Computed values

1. Si(111):CH₃ (one CH₃ bound to each first-layer Si), etch step (*Si)3Si(CH3) + HF(g) + HF(g) → (*Si)2SiF(CH3) + *SiH + HF(g) (HF breaking the Si-Si back bond, with a second HF as the proton's relay), 1.15 nm² supercell: rev-vdW-DF2//r2SCAN+rVV10 (remark: not checked against measurements) coadsorption energy E_coads of both reactant molecules (negative = bound) -0.46 eV, relative energy of the separated products (separated reactants = 0) 0.17 eV, energy of reaction for the most favourable site examined, with reactants and products at infinite separation 0.05 eV, reaction energy ΔEr (free reactants to adsorbed products, desorption excluded) -0.12 eV